DFT results

ordered TaZrSi₁.₅Ge₀.₅ (space group Pm) was studied in MACE-MPA-0 (machine-learned potential) (remark: doubtful: it relaxed to a cell whose proportions differ from the given one's by over 8%), where its elastic Debye temperature equals 349.7 K.

Within GFN1-xTB (tight binding), ordered Al₀.₅Ga₀.₅P (space group P4̄m2) (m/n superlattice, m = 1, n = 1) is found to have an elastic Debye temperature of 421.8 K.

Within MACE-MPA-0 (machine-learned potential), GeCAs2O (space group Cc) is found to have an elastic Debye temperature of 238.5 K.

ordered ZnS₀.₅Se₀.₂₅Te₀.₂₅ (space group Pm) was studied in PBE, where its elastic Debye temperature equals 278.7 K.